Computed values

We ran vdW-DF2 on N<sub>2</sub>O adsorbate on the clean (111) surface of nickel (coverage 1.20 × 10¹⁴ cm⁻², molecular state) (remark: at best metastable, as a reacted form is lower in r2SCAN+rVV10) and found that its minimum N-Ni distance between adsorbate N and surface Ni is 1.97 Å.